Simulation summary

Task: estimate the TASK result for interstitial H near the a-HfO2/a-InGaZn4O7 interface (distance to interface 1 = 3.4 Å, in a-InGaZn4O7, CN(O) = 1 at q = +1, CN(Zn) = 2 at q = -1) (remark: one site in one model; shallow levels aren't counted).
Answer: thermodynamically stable charge state for all Fermi levels in the gap of amorphous InGaZn4O7 1 e

Q: What does TASK give for Hf_Zn near the a-Al2O3/a-InGaZn4O7 interface (a-InGaZn4O7 side of interface 1, d = 2.3 Å) (remark: one site in one model; shallow levels aren't counted)?
A: The thermodynamically stable charge state for all Fermi levels in the gap of amorphous InGaZn4O7 is 2 e.